First-principles data

Formula & Case & Method & Remark & E − E(AbA BaB) [meV per unit cell] & d_int (distance between the layers' facing atomic planes) [Å] & Dipole potential step (upper vacuum relative to lower vacuum) [mV] \\
\hline
bilayer of H-WSeTe (Se-W-Te from the bottom) in AbA AcA stacking & registry given bottom first, anions in caps & DFT-LDA & not checked against measurements & 88.37 & 3.917 & 1267.9 \\